First-principles data

- non-crystalline In-Ga oxide of metal composition In:Ga = 1:1, In atom (bonded to 5 O at 2.06 to 2.37 Å), defect-free, quenched sample 4: r²SCAN with semicore states (remark: such values missed their lab check, which had only other elements; a learned potential made the glass) ¹¹⁵In nuclear quadrupole coupling constant (C_Q) 211 MHz
- amorphous In-Ga-Zn oxide (In:Ga:Zn = 2:3:1), In atom (bonded to 5 O at 2.07 to 2.29 Å), defect-free, quenched sample 1: r²SCAN with semicore states (remark: such values missed their lab check, which had only other elements; a learned potential made the glass) ¹¹⁵In nuclear quadrupole coupling constant (C_Q) -130 MHz
- amorphous 2:1:1 indium-gallium-zinc oxide, In atom (with a share of the trapped electrons; neighbours O at 2.16, 2.18, 2.19, 2.23 and 2.65 Å; nearest metal In at 2.83 Å; 5.0 Å from the defect) at interstitial H (charge -1; as a hydroxyl; nearest metals Zn at 2.3 Å, In at 2.6 Å, In at 2.7 Å, In at 3.0 Å and In at 3.0 Å): LAK on r²SCAN geometries (remark: such values missed their lab check, which had only other elements; a learned potential made the glass; it may ionize in a larger cell; metals trap two of the electrons, and in HSE06 such forms are almost never as stable as charge +1; the sign means little, as η is near 1) ¹¹⁵In nuclear quadrupole coupling constant (C_Q) 223 MHz, electric field gradient asymmetry parameter 0.94
- a-InGaZnO4 at a low density of 5.53 g/cm³, In atom (bonded to 5 O; 3.79 Å from the defect) at an O vacancy holding one H (charge -1; as H on metal; the missing O was bonded to 1 Ga and 2 Zn; nearest metals Zn at 1.8 Å, Zn at 2.5 Å, Ga at 2.7 Å, Zn at 3.4 Å and Ga at 3.8 Å): LAK on r²SCAN geometries (remark: such values missed their lab check, which had only other elements; a learned potential made the glass; metals trap two of the electrons, and in HSE06 such forms are almost never as stable as charge +1) ¹¹⁵In nuclear quadrupole coupling constant (C_Q) -262 MHz
- amorphous 3:1:2 indium-gallium-zinc oxide, In atom (bonded to 5 O at 2.04 to 2.23 Å), defect-free, quenched sample 7: r2SCAN meta-GGA (remark: such values missed their lab check, which had only other elements; a learned potential made the glass) ¹¹⁵In nuclear quadrupole coupling constant (C_Q) 249 MHz, electric field gradient asymmetry parameter 0.55
- amorphous 4:2:3 indium-gallium-zinc oxide, In atom (bonded to 6 O; 3.28 Å from the defect) at interstitial H (charge -1; as a hydroxyl; nearest metals In at 2.4 Å, In at 2.5 Å, Ga at 2.9 Å, Ga at 2.9 Å and In at 3.1 Å): LAK on r²SCAN geometries (remark: such values missed their lab check, which had only other elements; a learned potential made the glass; it may ionize in a larger cell; metals trap two of the electrons, and in HSE06 such forms are almost never as stable as charge +1; includes a lasting rearrangement of the glass) ¹¹⁵In nuclear quadrupole coupling constant (C_Q) 196 MHz
- amorphous 3:1:1 indium-gallium-zinc oxide, In atom (with a share of the trapped electrons; neighbours O at 2.19, 2.20, 2.23 and 2.24 Å; nearest metal In at 2.99 Å; 1.92 Å from the defect) at an O vacancy holding one H (charge -1; as H on metal; the missing O was bonded to 3 In; nearest metals In at 1.8 Å, In at 1.9 Å, In at 2.1 Å, Ga at 3.5 Å and In at 3.7 Å): r2SCAN meta-GGA (remark: such values missed their lab check, which had only other elements; a learned potential made the glass; it may ionize in a larger cell; metals trap two of the electrons, and in HSE06 such forms are almost never as stable as charge +1) ¹¹⁵In nuclear quadrupole coupling constant (C_Q) 326 MHz, electric field gradient asymmetry parameter 0.68
- non-crystalline In-Zn oxide of metal composition In:Zn = 5:1, In atom (bonded to 6 O; 3.99 Å from the defect) at an O vacancy holding one H (charge +1; as H on metal; the missing O was bonded to 3 In and 1 Zn; nearest metals In at 2.0 Å, Zn at 2.5 Å, In at 2.6 Å, In at 2.8 Å and In at 3.0 Å): HSE06 on r²SCAN geometries (remark: such values missed their lab check, which had only other elements; a learned potential made the glass) ¹¹⁵In nuclear quadrupole coupling constant (C_Q) -203 MHz
- non-crystalline In-Zn oxide of metal composition In:Zn = 1:1, In atom (bonded to 5 O; to 6 O without the defect; 2.69 Å from the defect) at an O vacancy (charge 0; the missing O was bonded to 3 In and 1 Zn; nearest metals Zn at 1.8 Å, In at 2.0 Å, In at 2.5 Å, In at 2.7 Å and Zn at 2.8 Å): HSE06 on r²SCAN geometries (remark: such values missed their lab check, which had only other elements; a learned potential made the glass; the sign means little, as η is near 1) ¹¹⁵In nuclear quadrupole coupling constant (C_Q) 223 MHz
- non-crystalline In-Ga oxide of metal composition In:Ga = 2:1, In atom (bonded to 6 O; 3.73 Å from the defect) at interstitial H (charge -1; as a hydroxyl; nearest metals In at 2.4 Å, In at 2.6 Å, In at 2.7 Å, In at 2.8 Å and Ga at 3.1 Å): HSE06 on r²SCAN geometries (remark: such values missed their lab check, which had only other elements; a learned potential made the glass; metals trap two of the electrons, and in HSE06 such forms are almost never as stable as charge +1) ¹¹⁵In nuclear quadrupole coupling constant (C_Q) -110 MHz
- amorphous 4:1:1 indium-gallium-zinc oxide, In atom (bonded to 6 O; 2.56 Å from the defect) at interstitial H (charge +1; as a hydroxyl; nearest metals In at 2.3 Å, In at 2.6 Å, Zn at 2.6 Å, In at 2.6 Å and In at 2.8 Å): r2SCAN meta-GGA (remark: such values missed their lab check, which had only other elements; a learned potential made the glass) ¹¹⁵In nuclear quadrupole coupling constant (C_Q) -155 MHz, electric field gradient asymmetry parameter 0.63
- amorphous 2:2:1 indium-gallium-zinc oxide, In atom (bonded to 6 O at 2.09 to 2.33 Å), defect-free, quenched sample 3: LAK on r²SCAN geometries (remark: such values missed their lab check, which had only other elements; a learned potential made the glass) ¹¹⁵In nuclear quadrupole coupling constant (C_Q) -148 MHz
- amorphous 1:1:2 indium-gallium-zinc oxide, In atom (with a share of the trapped electrons; neighbours O at 2.14, 2.14 and 2.29 Å; nearest metal Zn at 2.63 Å; 3.89 Å from the defect) at interstitial H (charge -1; as a hydroxyl; nearest metals Zn at 2.3 Å, Zn at 2.4 Å, In at 2.5 Å, Zn at 2.8 Å and Zn at 3.1 Å): HSE06 on r²SCAN geometries (remark: such values missed their lab check, which had only other elements; a learned potential made the glass; metals trap two of the electrons, and in HSE06 such forms are almost never as stable as charge +1) ¹¹⁵In nuclear quadrupole coupling constant (C_Q) -301 MHz, electric field gradient asymmetry parameter 0.77
- amorphous 10:1:1 indium-gallium-zinc oxide, In atom (bonded to 5 O; to 6 O without the defect; 3.32 Å from the defect) at interstitial H (charge -1; as a hydroxyl; nearest metals In at 2.5 Å, In at 2.8 Å, In at 2.8 Å, Ga at 2.8 Å and Zn at 2.9 Å): r2SCAN meta-GGA (remark: such values missed their lab check, which had only other elements; a learned potential made the glass; it may ionize in a larger cell; metals trap two of the electrons, and in HSE06 such forms are almost never as stable as charge +1; includes a lasting rearrangement of the glass) ¹¹⁵In nuclear quadrupole coupling constant (C_Q) 176 MHz, electric field gradient asymmetry parameter 0.19
- amorphous In-Ga-Zn oxide (In:Ga:Zn = 5:1:3), In atom (bonded to 5 O; 3.92 Å from the defect) at an O vacancy (charge 0; the missing O was bonded to 3 In and 1 Zn; nearest metals In at 1.7 Å, In at 1.8 Å, In at 2.7 Å, Zn at 2.7 Å and In at 3.6 Å): r2SCAN meta-GGA (remark: such values missed their lab check, which had only other elements; a learned potential made the glass) ¹¹⁵In nuclear quadrupole coupling constant (C_Q) -122 MHz, electric field gradient asymmetry parameter 0.87
- amorphous In-Ga oxide (In:Ga = 3:1), In atom (bonded to 5 O and 1 H; to 6 O without the defect; 2.06 Å from the defect) at an O vacancy holding one H (charge +1; as H on metal; the missing O was bonded to 1 In and 2 Ga; nearest metals Ga at 1.8 Å, Ga at 2.2 Å, In at 2.3 Å, In at 3.2 Å and Ga at 3.2 Å): r2SCAN meta-GGA (remark: such values missed their lab check, which had only other elements; a learned potential made the glass) ¹¹⁵In nuclear quadrupole coupling constant (C_Q) 195 MHz, electric field gradient asymmetry parameter 0.67
- amorphous 2:1:2 indium-gallium-zinc oxide, In atom (bonded to 5 O; 3.36 Å from the defect) at interstitial H (charge -1; as a hydroxyl; nearest metals Zn at 2.6 Å, In at 2.7 Å, In at 2.7 Å, Zn at 2.9 Å and In at 2.9 Å): r2SCAN meta-GGA (remark: such values missed their lab check, which had only other elements; a learned potential made the glass; it may ionize in a larger cell; metals trap two of the electrons, and in HSE06 such forms are almost never as stable as charge +1) ¹¹⁵In nuclear quadrupole coupling constant (C_Q) 326 MHz, electric field gradient asymmetry parameter 0.68
- amorphous-phase In2O3, In atom (bonded to 7 O at 2.19 to 2.42 Å), defect-free, quenched sample 4: HSE06 on r²SCAN geometries (remark: such values missed their lab check, which had only other elements; a learned potential made the glass; the sign means little, as η is near 1) ¹¹⁵In nuclear quadrupole coupling constant (C_Q) 157 MHz
- amorphous In-Ga-Zn oxide (In:Ga:Zn = 1:3:2), In atom (bonded to 6 O at 2.11 to 2.28 Å), defect-free, quenched sample 5: HSE06 on r²SCAN geometries (remark: such values missed their lab check, which had only other elements; a learned potential made the glass) ¹¹⁵In nuclear quadrupole coupling constant (C_Q) 123 MHz
- amorphous 1:4:1 indium-gallium-zinc oxide, In atom (bonded to 5 O; 3.11 Å from the defect) at an O vacancy holding two H (charge +2; as one H on metal and a hydroxyl; the missing O was bonded to 3 Ga; nearest metals Ga at 1.8 Å, Ga at 2.4 Å, Ga at 2.8 Å, Ga at 2.9 Å and Ga at 3.1 Å): r2SCAN meta-GGA (remark: such values missed their lab check, which had only other elements; a learned potential made the glass) ¹¹⁵In nuclear quadrupole coupling constant (C_Q) 379 MHz, electric field gradient asymmetry parameter 0.56
- non-crystalline In-Zn oxide of metal composition In:Zn = 1:3, In atom (bonded to 6 O; 3.81 Å from the defect) at an O vacancy (charge +2; the missing O was bonded to 2 In and 2 Zn; nearest metals Zn at 1.8 Å, Zn at 2.4 Å, In at 2.6 Å, Zn at 2.6 Å and In at 2.7 Å): HSE06 on r²SCAN geometries (remark: such values missed their lab check, which had only other elements; a learned potential made the glass) ¹¹⁵In nuclear quadrupole coupling constant (C_Q) -116 MHz
- non-crystalline In-Ga oxide of metal composition In:Ga = 1:2, In atom (bonded to 6 O; 3.30 Å from the defect) at an O vacancy (charge +2; the missing O was bonded to 1 In and 2 Ga; nearest metals In at 1.9 Å, Ga at 2.0 Å, Ga at 2.1 Å, In at 3.3 Å and In at 3.4 Å): HSE06 on r²SCAN geometries (remark: such values missed their lab check, which had only other elements; a learned potential made the glass; includes a lasting rearrangement of the glass) ¹¹⁵In nuclear quadrupole coupling constant (C_Q) 234 MHz
- amorphous 3:2:1 indium-gallium-zinc oxide, In atom (bonded to 6 O at 2.13 to 2.29 Å), defect-free, quenched sample 2: r2SCAN meta-GGA (remark: such values missed their lab check, which had only other elements; a learned potential made the glass) ¹¹⁵In nuclear quadrupole coupling constant (C_Q) 141 MHz, electric field gradient asymmetry parameter 0.48